Ta₂AuAl(110) (space group P4mm), 6.0 Å thick film by DFT (r2SCAN) (remark: doubtful) => density of states within about 0.2 eV of the Fermi energy 0.601 states/eV per atom
Mn2Ge (space group I4/mmm), (001) surface, 6.1 Å film by DFT (PBEsol) => density of states within about 0.2 eV of the Fermi energy 0.776 states/eV per atom, spin polarization around the Fermi energy 29.56 %, maximum local spin moment 2.719 μB
Sc₆Au₅Ag(010) (space group Cmmm), 7.2 Å thick film by r2SCAN+SOC => density of states within about 0.2 eV of the Fermi energy 0.935 states/eV per atom
Ba₂PtCuZn₆(112̄0) (space group R3̄m), 9.9 Å thick film by hybrid DFT (HSE06) => density of states within about 0.2 eV of the Fermi energy 0.397 states/eV per atom
FePt4Ni3 (space group I4/mmm) by DFT (PBEsol) => density of states within about 0.2 eV of the Fermi energy 1.049 states/eV per atom, spin polarization around the Fermi energy -40.39 %, isotropic shear modulus μ (Hill approximation) 109.1 GPa, VRH-averaged elastic modulus E 285.6 GPa, C11 365.4 GPa, C12 204.3 GPa
VPd₃Cu₂ (space group P4/mmm) by r2SCAN+SOC => density of states within about 0.2 eV of the Fermi energy 0.759 states/eV per atom
CrPdAs(010) (space group Pnma), 7.5 Å thick film by DFT (PBEsol) => density of states within about 0.2 eV of the Fermi energy 0.465 states/eV per atom, spin polarization around the Fermi energy 54.49 %, maximum local spin moment 3.167 μB
Mg₂Ga₂Al₃(100) (space group C2/m), 9.5 Å thick film by r2SCAN+D3(BJ) => density of states within about 0.2 eV of the Fermi energy 0.235 states/eV per atom
2H-niobium ditelluride (space group P6₃/mmc), two-dimensional crystal, number of layers: 1 by rev-vdW-DF2 => density of states within about 0.2 eV of the Fermi energy 1.044 states/eV per atom
Y5Ir4In (space group P4/mmm), (110) surface, 4.7 Å film by DFT (PBEsol) (remark: doubtful) => density of states within about 0.2 eV of the Fermi energy 0.611 states/eV per atom
ruthenium monosulfide (space group P4/nmm), two-dimensional crystal, 2-layer stack by vdW-DF2 => density of states within about 0.2 eV of the Fermi energy 0.332 states/eV per atom
MnFe₃Ni(112̄0) (space group R3m), 4.8 Å thick film by DFT (r2SCAN) => density of states within about 0.2 eV of the Fermi energy 0.779 states/eV per atom, spin polarization around the Fermi energy -48.84 %, maximum local spin moment 3.789 μB
Sc₂Hf₃N₄(101̄1) (space group P3̄m1), 10.8 Å thick film by BEEF-vdW => density of states within about 0.2 eV of the Fermi energy 0.353 states/eV per atom
Ti5AlSn2 (space group I4/mcm), (101) surface, 11.5 Å film by DFT (r2SCAN) => density of states within about 0.2 eV of the Fermi energy 1.113 states/eV per atom
LaRhGeO(100) (space group P4/nmm), 4.1 Å thick film by WC (remark: doubtful: the k-mesh, or the interpolation on it, may be too coarse) => density of states within about 0.2 eV of the Fermi energy 0.153 states/eV per atom
MgHf₄InN₂(112̄0) (space group P6̄m2), 6.4 Å thick film by DFT (r2SCAN) => density of states within about 0.2 eV of the Fermi energy 0.543 states/eV per atom
ZrTi₅ (space group P6̄2m) by DFT (PBEsol) => density of states within about 0.2 eV of the Fermi energy 1.140 states/eV per atom
Hf3Fe2In (space group P4/mmm) by optB86b-vdW => density of states within about 0.2 eV of the Fermi energy 0.700 states/eV per atom
Zn₄Al (space group R3̄m) by vdW-DF3-opt1 => density of states within about 0.2 eV of the Fermi energy 0.286 states/eV per atom
Sc₅ZrIn₄ (space group P4/mmm) by DFT (r2SCAN) => density of states within about 0.2 eV of the Fermi energy 0.765 states/eV per atom
U2N2Te (space group I4/mmm), (101) surface, 11.0 Å film by DFT (r2SCAN) => density of states within about 0.2 eV of the Fermi energy 0.503 states/eV per atom, spin polarization around the Fermi energy 100 %, maximum local spin moment 1.714 μB
La₃PSe₂(010) (space group C2/m), 6.4 Å thick film by hybrid DFT (HSE06) => density of states within about 0.2 eV of the Fermi energy 0.306 states/eV per atom
CaCu₄Zn₂, (101) slab, around 8 Å in thickness, indices relative to the ordered structure's axes, outermost Cu exchanged for Ag by DFT (r2SCAN) => density of states within about 0.2 eV of the Fermi energy 0.446 states/eV per atom
CeCu₂Si₂ (space group I4/mmm) by DFT (r2SCAN) => density of states within about 0.2 eV of the Fermi energy 1.041 states/eV per atom